Simulation summary

Calculations on the first transition state in the aqueous oxidation of the In-P bond of In(OH)2(H2O)-PH2 (a cluster model of InP) by H2O2 (no further explicit waters, etchant at 1 mol/L, multistep oxidation; at this point: 2 H transfers) with ωB97M-V/SMD//B3LYP-D4 yield a In-P Wiberg bond order (bond to the leaving group) of 0.70, an intrinsic atomic orbital charge on the central In of 1.49 e and an intrinsic atomic orbital charge on the leaving P of 0.08 e.